Computed values

At the r²SCAN+SOC level, TiTa2HfO8 in Cm shows a density of states within about 0.4 eV of the Fermi level of 0.249 states/eV per atom.
According to DFT-PBEsol, CuYbSb in P63/mmc (remark: doubtful: the average over energy may be far from the value at the Fermi level itself, and can even change the other way) has a density of states within about 0.4 eV of the Fermi level of 3.917 states/eV per atom.
According to DFT-r2SCAN, a neutral Ti-on-Hf antisite (site 1 of 4) in Hf7TiC8 in C2/m (32-atom cell) has a density of states within about 0.4 eV of the Fermi level of 0.131 states/eV per atom.
According to DFT-HSE06, substitutional tungsten on the titanium site (W_Ti) in TiZr2HfN4 in P-6m2 (substitution level 1/4) has a density of states within about 0.4 eV of the Fermi level of 0.249 states/eV per atom.
At the DFT-PBEsol level, a neutral vacant lanthanum site (Va_La) (next to 3 As, 3 Ge and 8 La) in La10Ge3As3 in P31m (supercell of 48 atoms) shows a density of states within about 0.4 eV of the Fermi level of 0.991 states/eV per atom.
According to DFT-r2SCAN, neutral hydrogen at an interstitial site (H_i) in CoHfAs in Pnma (supercell of 24 atoms) has a density of states within about 0.4 eV of the Fermi level of 0.452 states/eV per atom.
At the DFT-PBEsol level, a neutral C interstitial in Ti2Ta5 in I4/mmm (35-atom cell) shows a density of states within about 0.4 eV of the Fermi level of 1.360 states/eV per atom.
At the r²SCAN+SOC level, Hf substituting for Y (5-fold site) in Y4C5 in Pbam (1 in 16) (remark: doubtful: the cells may differ in a second way, such as a distortion that only some of them made, so their differences needn't come from the stated change) shows a density of states within about 0.4 eV of the Fermi level of 0.288 states/eV per atom.
At the mBEEF level, substitutional silicon on the aluminum site (Si_Al) in L21 AlCu2Ti (substitution level 1/8) shows a density of states within about 0.4 eV of the Fermi level of 0.423 states/eV per atom.
According to HISS, substitutional cobalt on the copper site (Co_Cu) in CuPd5Mn2 in I4/mmm (substitution level 1/4) has a density of states within about 0.4 eV of the Fermi level of 0.292 states/eV per atom, a spin polarisation near the Fermi level of -16.04 %, a net spin moment of the cell of 41.38 μB and a largest spin moment on one atom of 4.567 μB.
At the r²SCAN+SOC level, InZr6Hf in P4/mmm shows a density of states within about 0.4 eV of the Fermi level of 1.138 states/eV per atom.
According to HISS, a neutral vacant copper site (Va_Cu) (site 1 of 3) in Al2Cu3Ti5 in P3m1 (supercell of 40 atoms) has a density of states within about 0.4 eV of the Fermi level of 0.499 states/eV per atom.
At the DFT-r2SCAN level, a neutral vacant zinc site (Va_Zn) (next to 2 Hf and 10 Zn) in Zn8Hf in I4/mmm (supercell of 27 atoms) shows a density of states within about 0.4 eV of the Fermi level of 0.328 states/eV per atom.
At the optB88-vdW level, a neutral vacant aluminum site (Va_Al) (next to 6 Al, 4 Ni and 4 Pt) in Al4Ni2PtRu in P4mm (supercell of 32 atoms) shows a density of states within about 0.4 eV of the Fermi level of 0.392 states/eV per atom.
At the DFT (LDA) level, Sc2C in P-3m1 shows a density of states within about 0.4 eV of the Fermi level of 0.872 states/eV per atom.
At the DFT-HSE06 level, Hf substituting for Ti (next to 2 Al and 10 Ti) in Ti8Al in I4/mmm (1 in 24) shows a density of states within about 0.4 eV of the Fermi level of 0.750 states/eV per atom.